Crystal  Space group  Theory  Magnetic moment [μ_B/atom]
CoNi3Ge4  Pm  r2SCAN meta-GGA  0.00
EuNiGeSi  Cmcm  r2SCAN meta-GGA  0.00